First-principles data

At the MACE-MPA-0 (machine-learned potential) level, a neutral iodine-on-copper antisite defect in CuI3 in P-1 (32-atom cell, Cu-rich) shows an E_form of 0.74 eV.
At the r2SCAN+rVV10 level, the (110) surface of Ba2PoMnO6 in Fm-3m (8.7 Å film) (remark: not the ground state) shows a calculated VBM–CBM gap of 0.00 eV.
According to HSE, an aluminum atom occupying a germanium lattice site in Ba2GeP2 in P2_1/c (1 in 8) has a lattice parameter along the a axis of 8.629 Å, a b-axis lattice constant of 9.565 Å, a length of lattice vector c of 7.531 Å, a mean dopant–neighbour distance over the 3 closest atoms of 2.341 Å and a relative variation of the volume per atom of 0.330 %.
At the GAM level, a tantalum atom occupying a hafnium lattice site in GeHfO3 in R3m (1 in 9) (remark: doubtful: it includes the strain energy of another functional's geometry) shows an energy of substitution of 3.70 eV.
At the GGA-PBEsol level, BaPbUCoO6 in F-43m shows a magnetic moment per atom of 0.30 μB/atom.
According to GGA-PBEsol, Y5Fe2 in C2/c has a near-Fermi-level density of states (DOS, window half-width ≈ 0.4 eV) of 1.050 states/eV per atom.
According to r2SCAN+rVV10, a 2D form of ordered InSe0.5S0.5 in Imm2 (2 layers) has an E_vac − E_VBM of 6.12 eV.
At the vdW-DF3-opt1 level, the (100) surface of Na5InO4 in Pmmn (11.0 Å film) shows a calculated smallest direct gap of 1.405 eV.
According to GGA-PBEsol, the (10-11) surface of AlB2-type MgB2 in P6/mmm (12.7 Å film) has a near-Fermi-level density of states (DOS, window half-width ≈ 0.2 eV) of 0.258 states/eV per atom.
At the vdW-DF2 level, the (11-20) surface of rock-salt SnTe in Fm-3m (8.9 Å film) shows an E_vac − E_VBM of 4.71 eV.
At the r²SCAN level, a neutral Ga-on-N antisite (site 2 of 7) in Ga6AlN7 in Cm (28-atom cell) shows an average outward relaxation of the first-neighbor shell around the defect of 0.291 Å and a maximum atomic displacement in the host lattice of 0.349 Å.
According to SCAN, Zr8C2SO in C2/m has a near-Fermi-level density of states (DOS, window half-width ≈ 0.4 eV) of 0.703 states/eV per atom.
According to PET-OMat-S (machine-learned potential), ZrTaW4 in P6_3mc has a Hill-averaged shear modulus G_H of 69.11 GPa, a VRH Young's modulus of 187.4 GPa, a maximum phonon frequency at Γ (simulation cell) of 268.6 cm^-1, an energy relative to the composition-weighted average of TaW2 and ZrW2 in their P63/mmc forms of -2.166 meV atom⁻¹, an isotropic Poisson ratio (VRH) of 0.356 and a longitudinal wave velocity of the polycrystalline aggregate of 4.483 km/s.
According to SCAN0, a copper atom occupying a nickel lattice site in Ra2IrNiO6 in Fm-3m (1 in 4) has a calculated width of the largest electronic gap close to E_F of 0.275 eV, a cell spin magnetic moment of 19 Bohr magnetons and a largest atomic spin magnetic moment of 1.805 Bohr magnetons.
At the HSE level, the (110) surface of AgInBi in F-43m (7.2 Å film) (remark: doubtful: it includes the strain energy of another functional's geometry) shows a specific surface energy of 0.40 J/m2.
At the HSE level, the (100) surface of RbKCaH4 in I4mm (4.4 Å film) shows a slab thickness between the outermost nuclei of 2.589 Å and a shortest interatomic distance d_min of 2.231 Å.
According to PET-MAD-S 1.6 (machine-learned potential), the (101) surface of Ca2Rh in I4/mcm (11.5 Å film) has a specific surface energy of 0.75 J/m2.
According to GGA-PBEsol, a (100) film of BaGa3Al (about 11 Å thick, with Sn for the outermost Al) has a mean nearest-neighbour distance of 2.786 Å, a thickness excluding van der Waals radii of 9.486 Å and a nearest-neighbour separation between a substitutional atom and the host film of 2.731 Å.
At the r2SCAN+D3(BJ) level, a neutral vacancy on the indium sublattice (site 3 of 3) in In5Sn3 in P4/mmm (32-atom cell) (remark: doubtful) shows a near-Fermi-level density of states (DOS, window half-width ≈ 0.4 eV) of 0.453 states/eV per atom.
At the MS-B86bl level, Sb2SnTeSe4 in P1 shows an electron band mass of 0.84 m₀.
At the HSE level, RuC2 in Pmmn shows an elastic Debye temperature θ_D of 717.6 K.
At the GGA-PBEsol level, a hydrogen atom occupying an oxygen lattice site (site 2 of 3) in Al4CO4 in Cmc2_1 (1 in 16) (remark: doubtful) shows a cell spin magnetic moment of 0.256 Bohr magnetons and a largest atomic spin magnetic moment of 0.008 Bohr magnetons.
According to rev-vdW-DF2, Ga4Al2In2TeSe3S4 in Cm has an electron band mass of 0.14 m₀.
According to r²SCAN, a neutral Mg vacancy (next to 6 Mg and 6 Sc) in Mg5Sc4 in I4/mmm (27-atom cell, Sc-rich) has an E_form of 1.50 eV.